DFT results

Q: What does DFT (r2SCAN) give for BaV10S16 (P-1)?
A: The elastic modulus c$_{11}$ is 126 GPa, the elastic modulus c$_{12}$ is 29.0 GPa, the elastic modulus c$_{13}$ is 38.5 GPa, the elastic modulus c$_{22}$ is 112 GPa, the elastic modulus c$_{23}$ is 40.4 GPa and the elastic modulus c$_{33}$ is 113 GPa.

Task: estimate the DFT (r2SCAN) result for Li5GaS4 (P21/m).
Answer: elastic modulus c$_{11}$ 66.7 GPa, elastic modulus c$_{12}$ 14.2 GPa, elastic modulus c$_{13}$ 13.5 GPa, elastic modulus c$_{22}$ 72.0 GPa, elastic modulus c$_{23}$ 31.1 GPa and elastic modulus c$_{33}$ 66.9 GPa

Task: estimate the DFT (r2SCAN) result for CaCl2-type PtO$_{2}$.
Answer: elastic modulus c$_{44}$ 113 GPa, elastic modulus c$_{55}$ 75.7 GPa and elastic modulus c$_{66}$ 203 GPa

Task: estimate the r2SCAN+U result for MnTaMoO6 (P42nm).
Answer: elastic modulus c$_{11}$ 252 GPa, elastic modulus c$_{12}$ 157 GPa, elastic modulus c$_{13}$ 138 GPa, elastic modulus c$_{33}$ 320 GPa, elastic modulus c$_{44}$ 81.0 GPa and elastic modulus c$_{66}$ 177 GPa

Q: What does DFT (r2SCAN) give for ordered Rb$_{0.5}$Li$_{0.5}$F (C2/c)?
A: The elastic modulus c$_{11}$ is 71.5 GPa, the elastic modulus c$_{12}$ is 18.4 GPa, the elastic modulus c$_{13}$ is 24.4 GPa, the elastic modulus c$_{22}$ is 55.8 GPa, the elastic modulus c$_{23}$ is 21.1 GPa and the elastic modulus c$_{33}$ is 67.1 GPa.

Q: What does DFT (r2SCAN) give for NiRhAl$_{2}$ (Pmma)?
A: The elastic modulus c$_{11}$ is 346 GPa, the elastic modulus c$_{12}$ is 146 GPa, the elastic modulus c$_{13}$ is 87.5 GPa, the elastic modulus c$_{22}$ is 301 GPa, the elastic modulus c$_{23}$ is 145 GPa and the elastic modulus c$_{33}$ is 341 GPa.

Task: estimate the r2SCAN+U result for LaCo$_{3}$O$_{6}$ (C2/m).
Answer: elastic modulus c$_{44}$ 51.8 GPa, elastic modulus c$_{55}$ 54.0 GPa, elastic modulus c$_{66}$ 120 GPa, elastic modulus c$_{15}$ -25.2 GPa, elastic modulus c$_{25}$ 27.5 GPa and elastic modulus c$_{35}$ 1.8 GPa

Task: estimate the DFT (r2SCAN) result for CaPt$_{2}$AlGe (P4/nmm).
Answer: elastic modulus c$_{11}$ 138 GPa, elastic modulus c$_{12}$ 76.8 GPa, elastic modulus c$_{13}$ 111 GPa, elastic modulus c$_{33}$ 189 GPa, elastic modulus c$_{44}$ 48.1 GPa and elastic modulus c$_{66}$ 1.7 GPa

Task: estimate the DFT (r2SCAN) result for Ta$_{3}$Nb$_{4}$Au (Pmmm).
Answer: elastic modulus c$_{44}$ 45.3 GPa, elastic modulus c$_{55}$ 58.9 GPa and elastic modulus c$_{66}$ 58.3 GPa

Q: What does DFT (r2SCAN) give for Pt2PdIn (I-4m2)?
A: The elastic modulus c$_{11}$ is 248 GPa, the elastic modulus c$_{12}$ is 153 GPa, the elastic modulus c$_{13}$ is 179 GPa, the elastic modulus c$_{33}$ is 238 GPa, the elastic modulus c$_{44}$ is 79.7 GPa and the elastic modulus c$_{66}$ is 55.5 GPa.

Q: What does DFT (r2SCAN) give for YZr2NiCu2Al3 (Amm2)?
A: The elastic modulus c$_{44}$ is 59.7 GPa, the elastic modulus c$_{55}$ is 98.2 GPa and the elastic modulus c$_{66}$ is 81.2 GPa.

Task: estimate the DFT (r2SCAN) result for Ba$_{4}$Sb$_{2}$O$_{9}$ (P6$_{3}$/m).
Answer: elastic modulus c$_{11}$ 135 GPa, elastic modulus c$_{12}$ 61.1 GPa, elastic modulus c$_{13}$ 58.9 GPa, elastic modulus c$_{33}$ 100 GPa and elastic modulus c$_{44}$ 37.0 GPa

Task: estimate the DFT (r2SCAN) result for ZrNi$_{5}$P (P4/mmm).
Answer: elastic modulus c$_{11}$ 266 GPa, elastic modulus c$_{12}$ 171 GPa, elastic modulus c$_{13}$ 142 GPa, elastic modulus c$_{33}$ 274 GPa, elastic modulus c$_{44}$ 58.2 GPa and elastic modulus c$_{66}$ 86.7 GPa

Task: estimate the DFT (r2SCAN) result for CsB$_{3}$O$_{5}$ (P2$_{1}$2$_{1}$2$_{1}$).
Answer: elastic modulus c$_{44}$ 31.9 GPa, elastic modulus c$_{55}$ 23.6 GPa and elastic modulus c$_{66}$ 20.3 GPa

Q: What does DFT (r2SCAN) give for La2Mn2Si2N (C2/m)?
A: The elastic modulus c$_{44}$ is 77.8 GPa, the elastic modulus c$_{55}$ is 53.5 GPa, the elastic modulus c$_{66}$ is 61.6 GPa, the elastic modulus c$_{15}$ is 3.2 GPa, the elastic modulus c$_{25}$ is -9.2 GPa and the elastic modulus c$_{35}$ is -22.2 GPa.

Task: estimate the DFT (r2SCAN) result for C40 TaGe$_{2}$.
Answer: elastic modulus c$_{11}$ 295 GPa, elastic modulus c$_{12}$ 78.2 GPa, elastic modulus c$_{13}$ 81.0 GPa, elastic modulus c$_{33}$ 417 GPa and elastic modulus c$_{44}$ 111 GPa